Calculated properties

Formula	Space group	Functional	Mean on-site interatomic force constant (IFC) for Gd [N/m]	Mean on-site interatomic force constant (IFC) for Lu [N/m]	Mean on-site interatomic force constant (IFC) for O [N/m]
Gd7LuO12	I212121	DFT (r2SCAN)	234	238	152